DFT results

michenerite (BiPdTe), neutral interstitial H atom, 24-atom cell | rev-vdW-DF2 | near-Fermi-level density of states (DOS, window half-width ≈ 0.4 eV) 0.435 states/eV per atom
orthorhombic lanthanum platinum germanide LaPtGe₃ (Fmm2) | DFT-LDA | near-Fermi-level density of states (DOS, window half-width ≈ 0.4 eV) 0.293 states/eV per atom
Zr2InSn (P4/mmm) | DFT-LDA | near-Fermi-level density of states (DOS, window half-width ≈ 0.4 eV) 0.585 states/eV per atom
monoclinic MoNbS₂Se₂ (Pm), neutral S vacancy (site 1 of 4), 24-atom cell | DFT-LDA | near-Fermi-level density of states (DOS, window half-width ≈ 0.4 eV) 0.522 states/eV per atom
Pt2Pd4GeSi2 (P1) | DFT (PBEsol) | near-Fermi-level density of states (DOS, window half-width ≈ 0.4 eV) 0.218 states/eV per atom
cubic intermetallic Au₃In (Pm3̄m), neutral interstitial C atom, 32-atom cell | r2SCAN+SOC | near-Fermi-level density of states (DOS, window half-width ≈ 0.4 eV) 0.329 states/eV per atom
monoclinic bismuth sulfide Bi₅S₇ (C2/m), neutral S vacancy (site 4 of 4), 36-atom cell | r2SCAN meta-GGA | near-Fermi-level density of states (DOS, window half-width ≈ 0.4 eV) 0.067 states/eV per atom
orthorhombic intermetallic MgLa₂Pt₃Sn₄ (C222), Sn-site Bi (site 3 of 3), 1 in 12 | HSE03 | near-Fermi-level density of states (DOS, window half-width ≈ 0.4 eV) 0.315 states/eV per atom